According to r²SCAN, an O atom (bonded to 3 Ga; to 4 Ga without the defect; 3.03 Å from the defect) at an O vacancy (charge +2; the missing O was bonded to 3 Ga; nearest metals Ga at 2.1 Å, Ga at 2.5 Å, Ga at 2.8 Å, Ga at 3.1 Å and Ga at 3.2 Å) in amorphous In-Ga oxide (In:Ga = 1:5) (remark: not checked against measurements; a learned potential made the glass; without the cell's charged background, about 0.2 eV higher per unit of positive charge; with the core hole its sign may differ) has an initial-state O 1s binding-energy shift (relative to its element's mean in the defect-free film) of 0.15 eV and an initial-state O 1s binding-energy shift (relative to the same atom without the defect) of -0.09 eV.
At the r²SCAN level, an O atom (bonded to 3 In; 3.06 Å from the defect) at interstitial H (charge -1; as H on metal; nearest metals In at 1.8 Å, In at 2.2 Å, Zn at 2.4 Å, Ga at 3.1 Å and Ga at 3.3 Å) in amorphous InGaZnO4 (remark: not checked against measurements; a learned potential made the glass; usually not the lowest form at this charge; includes a lasting rearrangement of the glass; without the cell's charged background, about 0.2 eV higher per unit of positive charge; with the core hole its sign may differ) shows an initial-state O 1s binding-energy shift (relative to its element's mean in the defect-free film) of -0.89 eV and an initial-state O 1s binding-energy shift (relative to the same atom without the defect) of -0.01 eV.
According to r²SCAN, an O atom (bonded to 1 In and 2 Ga; 2.65 Å from the defect) at an O vacancy holding one H (charge +1; as H on metal; the missing O was bonded to 1 In and 2 Ga; nearest metals Ga at 1.9 Å, Ga at 1.9 Å, In at 2.4 Å, In at 3.4 Å and Ga at 3.5 Å) in a-InGaO (In:Ga = 1:1) (remark: not checked against measurements; a learned potential made the glass; without the cell's charged background, about 0.2 eV higher per unit of positive charge; with the core hole its sign may differ) has an initial-state O 1s binding-energy shift (relative to its element's mean in the defect-free film) of 0.62 eV and an initial-state O 1s binding-energy shift (relative to the same atom without the defect) of 0.22 eV.
At the r²SCAN level, an O atom (bonded to 1 In and 2 Ga; 3.08 Å from the defect) at an O vacancy (charge 0; the missing O was bonded to 2 In, 1 Ga and 1 Zn; nearest metals Zn at 1.6 Å, Ga at 1.7 Å, In at 2.4 Å, In at 2.6 Å and In at 3.5 Å) in amorphous In-Ga-Zn oxide (In:Ga:Zn = 2:3:1) (remark: not checked against measurements; a learned potential made the glass; with the core hole its sign may differ) shows an initial-state O 1s binding-energy shift (relative to its element's mean in the defect-free film) of -0.05 eV and an initial-state O 1s binding-energy shift (relative to the same atom without the defect) of -0.22 eV.
At the r²SCAN level, an O atom (bonded to 2 In and 1 Zn; 2.57 Å from the defect) at interstitial H (charge +1; as a hydroxyl; nearest metals Zn at 2.4 Å, In at 2.5 Å, Zn at 2.5 Å, In at 2.6 Å and Zn at 3.0 Å) in a-InZnO (In:Zn = 1:3) (remark: not checked against measurements; a learned potential made the glass; without the cell's charged background, about 0.2 eV higher per unit of positive charge; with the core hole its sign may differ) shows an initial-state O 1s binding-energy shift (relative to its element's mean in the defect-free film) of -0.17 eV and an initial-state O 1s binding-energy shift (relative to the same atom without the defect) of 0.00 eV.
At the r²SCAN level, an O atom (bonded to 2 Ga and 1 Zn; 2.64 Å from the defect) at interstitial H (charge -1; as H on metal; nearest metals Ga at 1.7 Å, Zn at 1.8 Å, Ga at 2.2 Å, Zn at 3.0 Å and Ga at 3.1 Å) in a-GaZnO (Ga:Zn = 2:1) (remark: not checked against measurements; a learned potential made the glass; usually not the lowest form at this charge; without the cell's charged background, about 0.2 eV higher per unit of positive charge; with the core hole its sign may differ) shows an initial-state O 1s binding-energy shift (relative to its element's mean in the defect-free film) of -0.14 eV and an initial-state O 1s binding-energy shift (relative to the same atom without the defect) of -0.17 eV.
According to r²SCAN, an O atom (bonded to 1 Ga and 2 Zn; 3.41 Å from the defect) at an O vacancy (charge 0; the missing O was bonded to 3 Ga; nearest metals Ga at 1.2 Å, Ga at 1.7 Å, Ga at 3.0 Å, Zn at 3.1 Å and Ga at 3.5 Å) in amorphous mixed oxide of indium, gallium and zinc in the atomic proportions 1:4:1 (remark: not checked against measurements; a learned potential made the glass; with the core hole its sign may differ) has an initial-state O 1s binding-energy shift (relative to its element's mean in the defect-free film) of -0.39 eV and an initial-state O 1s binding-energy shift (relative to the same atom without the defect) of -0.02 eV.
At the r²SCAN level, an O atom (bonded to 1 In, 2 Ga and 1 Zn; 4.00 Å from the defect) at an O vacancy holding two H (charge +2; as one H on metal and a hydroxyl; the missing O was bonded to 2 In and 1 Ga; nearest metals In at 2.0 Å, In at 2.1 Å, Ga at 2.8 Å, Ga at 3.0 Å and Ga at 3.4 Å) in amorphous mixed oxide of indium, gallium and zinc in the atomic proportions 3:2:1 (remark: not checked against measurements; a learned potential made the glass; without the cell's charged background, about 0.2 eV higher per unit of positive charge; with the core hole its sign may differ) shows an initial-state O 1s binding-energy shift (relative to its element's mean in the defect-free film) of 0.68 eV and an initial-state O 1s binding-energy shift (relative to the same atom without the defect) of 0.22 eV.
At the r²SCAN level, an O atom (bonded to 2 In and 2 Zn; to 1 In and 2 Zn without the defect; 3.04 Å from the defect) at interstitial H (charge -1; as a hydroxyl; nearest metals Zn at 2.5 Å, In at 2.6 Å, In at 2.6 Å, Zn at 2.7 Å and In at 2.9 Å) in amorphous In-Zn oxide (In:Zn = 2:1) (remark: not checked against measurements; a learned potential made the glass; it may ionize in a larger cell; metals trap two of the electrons, and in HSE06 such forms are almost never as stable as charge +1; includes a lasting rearrangement of the glass; without the cell's charged background, about 0.2 eV higher per unit of positive charge; with the core hole its sign may differ) shows an initial-state O 1s binding-energy shift (relative to its element's mean in the defect-free film) of -0.03 eV and an initial-state O 1s binding-energy shift (relative to the same atom without the defect) of 0.34 eV.
At the r²SCAN level, an O atom (bonded to 3 In; to 3 In and 1 Zn without the defect; 2.91 Å from the defect) at interstitial H (charge -1; as a hydroxyl; nearest metals Zn at 2.4 Å, In at 2.7 Å, In at 2.8 Å, In at 2.8 Å and Ga at 3.4 Å) in amorphous mixed oxide of indium, gallium and zinc in the atomic proportions 4:2:3 (remark: not checked against measurements; a learned potential made the glass; it may ionize in a larger cell; metals trap two of the electrons, and in HSE06 such forms are almost never as stable as charge +1; includes a lasting rearrangement of the glass; without the cell's charged background, about 0.2 eV higher per unit of positive charge; with the core hole its sign may differ) shows an initial-state O 1s binding-energy shift (relative to its element's mean in the defect-free film) of -0.11 eV and an initial-state O 1s binding-energy shift (relative to the same atom without the defect) of -0.44 eV.
At the r²SCAN level, an O atom (neighbours Ga at 1.79 Å (which has 3 O), Ga at 1.87 Å (4 O), Zn at 2.01 Å (4 O); 3.62 Å from the defect) at an O vacancy (charge +2; the missing O was bonded to 1 In, 1 Ga and 1 Zn; nearest metals In at 2.1 Å, Zn at 2.3 Å, Ga at 2.6 Å, Ga at 3.7 Å and Ga at 3.9 Å) in amorphous mixed oxide of indium, gallium and zinc in the atomic proportions 1:2:1 (remark: not checked against measurements; a learned potential made the glass; without the cell's charged background, about 0.2 eV higher per unit of positive charge; with the core hole its sign may differ) shows an initial-state O 1s binding-energy shift (relative to its element's mean in the defect-free film) of 0.58 eV and an initial-state O 1s binding-energy shift (relative to the same atom without the defect) of 0.82 eV.
At the r²SCAN level, an O atom (bonded to 1 In, 1 Ga and 1 Zn; 3.90 Å from the defect) at interstitial H (charge -1; as a hydroxyl; nearest metals Ga at 2.3 Å, Zn at 2.3 Å, Zn at 2.6 Å, Zn at 2.7 Å and Zn at 2.8 Å) in amorphous mixed oxide of indium, gallium and zinc in the atomic proportions 1:3:6 (remark: not checked against measurements; a learned potential made the glass; metals trap two of the electrons, and in HSE06 such forms are almost never as stable as charge +1; without the cell's charged background, about 0.2 eV higher per unit of positive charge; with the core hole its sign may differ) shows an initial-state O 1s binding-energy shift (relative to its element's mean in the defect-free film) of -0.03 eV and an initial-state O 1s binding-energy shift (relative to the same atom without the defect) of -0.07 eV.
According to r²SCAN, an O atom (bonded to 3 In; to 3 In and 1 Ga without the defect; 2.69 Å from the defect) at interstitial H (charge -1; as a hydroxyl; nearest metals Ga at 2.3 Å, In at 2.4 Å, Ga at 2.6 Å, In at 2.6 Å and In at 3.4 Å) in a-InGaO (In:Ga = 3:1) (remark: not checked against measurements; a learned potential made the glass; it may ionize in a larger cell; metals trap two of the electrons, and in HSE06 such forms are almost never as stable as charge +1; without the cell's charged background, about 0.2 eV higher per unit of positive charge; with the core hole its sign may differ) has an initial-state O 1s binding-energy shift (relative to its element's mean in the defect-free film) of -0.69 eV and an initial-state O 1s binding-energy shift (relative to the same atom without the defect) of -0.68 eV.
According to r²SCAN, an O atom (bonded to 1 In and 2 Ga; 2.93 Å from the defect) at interstitial H (charge -1; as a hydroxyl; nearest metals In at 2.7 Å, In at 2.7 Å, In at 2.7 Å, In at 2.8 Å and Ga at 3.1 Å) in amorphous mixed oxide of indium, gallium and zinc in the atomic proportions 3:1:1 (remark: not checked against measurements; a learned potential made the glass; metals trap two of the electrons, and in HSE06 such forms are almost never as stable as charge +1; includes a lasting rearrangement of the glass; without the cell's charged background, about 0.2 eV higher per unit of positive charge; with the core hole its sign may differ) has an initial-state O 1s binding-energy shift (relative to its element's mean in the defect-free film) of 0.15 eV and an initial-state O 1s binding-energy shift (relative to the same atom without the defect) of -0.09 eV.
According to r²SCAN, an O atom (bonded to 1 In and 3 Zn; 3.04 Å from the defect) at an O vacancy (charge +2; the missing O was bonded to 4 Zn; nearest metals Zn at 2.5 Å, Zn at 2.6 Å, Zn at 2.6 Å, Zn at 2.9 Å and Zn at 3.0 Å) in amorphous mixed oxide of indium, gallium and zinc in the atomic proportions 5:1:6 (remark: not checked against measurements; a learned potential made the glass; without the cell's charged background, about 0.2 eV higher per unit of positive charge; with the core hole its sign may differ) has an initial-state O 1s binding-energy shift (relative to its element's mean in the defect-free film) of 0.18 eV and an initial-state O 1s binding-energy shift (relative to the same atom without the defect) of -0.04 eV.
At the r²SCAN level, an O atom (bonded to 1 In and 2 Ga; 3.47 Å from the defect) at an O vacancy with one H 3.7 Å away (charge -1; as H on metal; the missing O was bonded to 1 In, 1 Ga and 1 Zn; the metals nearest to the vacant site are In at 2.2 Å, In at 2.6 Å, Ga at 3.3 Å, Zn at 3.6 Å and Ga at 3.8 Å) in amorphous mixed oxide of indium, gallium and zinc in the atomic proportions 2:1:1 (remark: not checked against measurements; a learned potential made the glass; it may ionize in a larger cell; metals trap two of the electrons, and in HSE06 such forms are almost never as stable as charge +1; includes a lasting rearrangement of the glass; without the cell's charged background, about 0.2 eV higher per unit of positive charge; with the core hole its sign may differ) shows an initial-state O 1s binding-energy shift (relative to its element's mean in the defect-free film) of 0.31 eV and an initial-state O 1s binding-energy shift (relative to the same atom without the defect) of -0.06 eV.
At the r²SCAN level, an O atom (bonded to 2 In and 1 Ga; 3.16 Å from the defect) at interstitial H (charge +1; as a hydroxyl; nearest metals Zn at 2.4 Å, Zn at 2.5 Å, In at 2.6 Å, Ga at 2.6 Å and Ga at 2.8 Å) in amorphous mixed oxide of indium, gallium and zinc in the atomic proportions 4:1:1 (remark: not checked against measurements; a learned potential made the glass; without the cell's charged background, about 0.2 eV higher per unit of positive charge; with the core hole its sign may differ) shows an initial-state O 1s binding-energy shift (relative to its element's mean in the defect-free film) of -0.21 eV and an initial-state O 1s binding-energy shift (relative to the same atom without the defect) of 0.09 eV.
At the r²SCAN level, an O atom (bonded to 2 In and 2 Zn; 2.69 Å from the defect) at an O vacancy (charge 0; the missing O was bonded to 2 In and 2 Zn; nearest metals In at 1.4 Å, Zn at 1.7 Å, In at 2.6 Å, Zn at 2.7 Å and Zn at 3.0 Å) in a-InZnO (In:Zn = 1:1) (remark: not checked against measurements; a learned potential made the glass; it may ionize in a larger cell; with the core hole its sign may differ) shows an initial-state O 1s binding-energy shift (relative to its element's mean in the defect-free film) of 0.47 eV and an initial-state O 1s binding-energy shift (relative to the same atom without the defect) of 0.16 eV.
According to r²SCAN, an O atom (bonded to 2 In and 2 Zn; to 1 In and 3 Zn without the defect; 1.95 Å from the defect) at an O vacancy holding one H (charge -1; as H on metal; the missing O was bonded to 3 In and 2 Zn; nearest metals In at 1.8 Å, Zn at 2.1 Å, In at 2.3 Å, In at 2.8 Å and Zn at 2.9 Å) in a-InZnO (In:Zn = 1:2) (remark: not checked against measurements; a learned potential made the glass; it may ionize in a larger cell; metals trap two of the electrons, and in HSE06 such forms are almost never as stable as charge +1; without the cell's charged background, about 0.2 eV higher per unit of positive charge; with the core hole its sign may differ) has an initial-state O 1s binding-energy shift (relative to its element's mean in the defect-free film) of 0.46 eV and an initial-state O 1s binding-energy shift (relative to the same atom without the defect) of 0.00 eV.
According to r²SCAN, an O atom (bonded to 2 Ga and 2 Zn; to 2 Ga and 1 Zn without the defect; 3.80 Å from the defect) at an O vacancy (charge +2; the missing O was bonded to 2 In, 1 Ga and 1 Zn; nearest metals Zn at 2.2 Å, In at 2.3 Å, In at 2.3 Å, Ga at 2.9 Å and Ga at 3.2 Å) in amorphous mixed oxide of indium, gallium and zinc in the atomic proportions 1:3:2 (remark: not checked against measurements; a learned potential made the glass; without the cell's charged background, about 0.2 eV higher per unit of positive charge; with the core hole its sign may differ) has an initial-state O 1s binding-energy shift (relative to its element's mean in the defect-free film) of 0.54 eV and an initial-state O 1s binding-energy shift (relative to the same atom without the defect) of 0.22 eV.
At the r²SCAN level, an O atom (bonded to 1 Ga and 2 Zn; 3.43 Å from the defect) at interstitial H (charge -1; as H on metal; nearest metals Zn at 1.7 Å, Ga at 1.8 Å, Ga at 2.7 Å, Zn at 2.8 Å and Zn at 3.0 Å) in a-GaZnO (Ga:Zn = 1:2) (remark: not checked against measurements; a learned potential made the glass; usually not the lowest form at this charge; includes a lasting rearrangement of the glass; without the cell's charged background, about 0.2 eV higher per unit of positive charge; with the core hole its sign may differ) shows an initial-state O 1s binding-energy shift (relative to its element's mean in the defect-free film) of -0.26 eV and an initial-state O 1s binding-energy shift (relative to the same atom without the defect) of -0.02 eV.
According to r²SCAN, an O atom (of a hydroxyl; neighbours Ga at 1.84 Å (which has 4 O), Ga at 1.95 Å (5 O); H at 0.977 Å; 0.98 Å from the defect) at interstitial H (charge +1; as a hydroxyl; nearest metals Ga at 2.4 Å, Ga at 2.4 Å, Ga at 2.8 Å, Zn at 2.9 Å and Ga at 3.0 Å) in amorphous Ga-Zn oxide (Ga:Zn = 5:1) (remark: not checked against measurements; a learned potential made the glass; without the cell's charged background, about 0.2 eV higher per unit of positive charge; with the core hole its sign may differ) has an initial-state O 1s binding-energy shift (relative to its element's mean in the defect-free film) of 1.11 eV and an initial-state O 1s binding-energy shift (relative to the same atom without the defect) of 2.09 eV.
According to r²SCAN, an O atom (bonded to 1 In, 1 Ga and 2 Zn; 3.21 Å from the defect) at an O vacancy holding one H (charge +1; as H on metal; the missing O was bonded to 2 In and 1 Ga; nearest metals In at 2.0 Å, Ga at 2.0 Å, In at 2.1 Å, Ga at 3.2 Å and Zn at 3.6 Å) in amorphous mixed oxide of indium, gallium and zinc in the atomic proportions 2:1:2 (remark: not checked against measurements; a learned potential made the glass; includes a lasting rearrangement of the glass; without the cell's charged background, about 0.2 eV higher per unit of positive charge; with the core hole its sign may differ) has an initial-state O 1s binding-energy shift (relative to its element's mean in the defect-free film) of 0.26 eV and an initial-state O 1s binding-energy shift (relative to the same atom without the defect) of -0.23 eV.
At the r²SCAN level, an O atom (bonded to 3 In; 3.39 Å from the defect) at interstitial H (charge -1; as a hydroxyl; nearest metals Zn at 2.5 Å, In at 2.6 Å, In at 2.6 Å, In at 2.7 Å and In at 3.1 Å) in amorphous In-Zn oxide (In:Zn = 5:1) (remark: not checked against measurements; a learned potential made the glass; it may ionize in a larger cell; metals trap two of the electrons, and in HSE06 such forms are almost never as stable as charge +1; includes a lasting rearrangement of the glass; without the cell's charged background, about 0.2 eV higher per unit of positive charge; with the core hole its sign may differ) shows an initial-state O 1s binding-energy shift (relative to its element's mean in the defect-free film) of -0.03 eV and an initial-state O 1s binding-energy shift (relative to the same atom without the defect) of -0.46 eV.